DFT results

We ran r2SCAN on Sr2CuZnSi2 [P-6m2] (wavelength: 633, thickness: 10) and found that its minimum plasma frequency over polarization directions is 0.21 eV, its energy width ΔE of the transparent range above the lowest plasmon resonance is 0.00 eV, its reflectivity at 633 nm is 51 %, its −ε′/ε″ (633 nm) is 0.00, its L* is 75 and its a* (redness/greenness) is -8.